Computed values

Ti3V2C5 in C2/m, (010) surface, 4.2 Å film
functional: HSE06 hybrid DFT
computed bandgap: 0.00 eV

GdAuSn in P63mc
functional: HSE06 hybrid DFT
computed bandgap: 0.00 eV

CoTi, (001) thin film, thickness ~8 Å, Ir replacing the outermost Co atoms
functional: DFT (PBEsol)
computed bandgap: 0.00 eV

Br<sub>2</sub>CuLi<sub>4</sub>N in No. 71, (100)-oriented surface, d<sub>slab</sub> = 9.1 Å
functional: TM
computed bandgap: 0.00 eV

AlAsGa<sub>2</sub>Te<sub>3</sub> in No. 8
functional: LC-ωPBE
computed bandgap: 5.48 eV

GaLa<sub>2</sub>NiSi<sub>2</sub> in No. 44, (010)-oriented surface, d<sub>slab</sub> = 4.2 Å
functional: r2SCAN meta-GGA
computed bandgap: 0.00 eV

CaRb<sub>2</sub>S<sub>2</sub>Se<sub>2</sub>Zn<sub>2</sub> in No. 8
functional: HSE06 hybrid DFT
computed bandgap: 2.92 eV

Ni<sub>2</sub>P<sub>3</sub>V in No. 26
functional: HSE06 hybrid DFT
computed bandgap: 0.00 eV

Al<sub>3</sub>Ge<sub>2</sub>La<sub>3</sub>Rh in No. 189, (10-10)-oriented surface, d<sub>slab</sub> = 12.5 Å
functional: r2SCAN meta-GGA
computed bandgap: 0.00 eV

CaCd<sub>2</sub>O<sub>4</sub>Sn in No. 25
functional: r2SCAN meta-GGA
computed bandgap: 1.34 eV

half-Heusler BiHoNi
functional: HSE06 hybrid DFT
computed bandgap: 0.00 eV

Ga<sub>2</sub>SSe in No. 160, free-standing 2D crystal, 2L
functional: DFT-LDA
computed bandgap: 1.68 eV

Al<sub>8</sub>Ru in No. 139, (100)-oriented surface, d<sub>slab</sub> = 12.6 Å
functional: r2SCAN meta-GGA
computed bandgap: 0.00 eV

Sn2Si3C2Ge3 in I-4m2
functional: DFT (PBEsol)
computed bandgap: 0.00 eV

Pd<sub>8</sub>Te in No. 139, (110)-oriented surface, d<sub>slab</sub> = 11.7 Å
functional: r2SCAN meta-GGA
computed bandgap: 0.00 eV

NaBeSb in P63/mmc, (11-20) surface, 6.2 Å film
functional: TASK
computed bandgap: 1.75 eV

Y3PtAl3Ge2 in P-62m, (10-10) surface, 12.0 Å film
functional: HSE06 hybrid DFT
computed bandgap: 0.00 eV

Mo<sub>3</sub>Ti<sub>4</sub>, (10-11) thin film, film thickness ~11 Å, {433}-oriented with respect to the parent cubic axes
functional: BEEF-vdW
computed bandgap: 0.00 eV

CuInPdTi in No. 216, (110)-oriented surface, d<sub>slab</sub> = 11.1 Å
functional: TASK
computed bandgap: 0.00 eV

AlCa<sub>2</sub>Cu<sub>3</sub> in No. 194
functional: r2SCAN meta-GGA
computed bandgap: 0.00 eV

AgCo<sub>2</sub> in No. 164
functional: r2SCAN meta-GGA
computed bandgap: 0.00 eV

AlNaP<sub>2</sub>Se<sub>6</sub> in No. 5
functional: HSE06+D3
computed bandgap: 2.93 eV

Mo<sub>3</sub>Nb<sub>2</sub> in No. 166
functional: rMS-RPBEl
computed bandgap: 0.00 eV

ClCsF in No. 139, (110)-oriented surface, d<sub>slab</sub> = 12.0 Å
functional: HSE06 hybrid DFT
computed bandgap: 4.92 eV